First-principles data

Crystal  Space group  Functional  Computed bandgap energy [eV]  experimental value
A-type Gd2O3  -  HSE06+D3(BJ)  5.49  Gd2O3 (Ia-3): band gap 5.3 eV (approximate)
InGaAs2  P3m1  DFT-HSE06  0.47  Ga0.5In0.5As (alloy): band gap 0.8 eV (polycrystal, 100 K, direct, n = 5e16 to 2.5e18 cm-3, photoconductivity)